crystal	symmetry	theory	volume per atom [Å³ per atom]
Mg3Hf2O7	Cmc21	PBEsol	11